| compound | symmetry | system | theory | result |
|---|---|---|---|---|
| Bi2S2Se | - | As-for-Se substitution (AsSe) in a sheet, 1 in 7 | DFT (LDA) | work function 6.3 eV |
| Y2HfO5 (001) | #63 | 16.1 Å film | DFT (r2SCAN) | ionization potential 4.5 eV |
| Y3Rh2Au3 | #189 | - | DFT-PBEsol | volume 20 Å³/atom |
| Zr3TiS8 | R-3m | sheet, 1 layer | GW (G₀W₀@r2SCAN) | calculated band gap 2.2 eV |